formula; symmetry; system; experiment; method; harmonic average of the effective mass of holes over crystal directions [mₑ]; ΔE vs. the undeformed cell [meV/atom]; average in-plane stress (tensile positive) [GPa]
monoclinic selenium; C2/c; +1% isotropic strain within the (001) plane; unstrained Se (trigonal, P3121): hole mass = 1.4 m_e (density-of-states); rev-vdW-DF2; 0.976; 0.416; 0.287